Calculated properties

compound, space group, case, theory, theoretical minimum direct band gap [eV]
ordered Sn₀.₇₅Ge₀.₂₅Te, R3m, -, r2SCAN+rVV10, 0.150
ordered NaCl₀.₆I₀.₄, C2/m, (001)-plane biaxial strain: -1%, HSE06@PBE, 4.410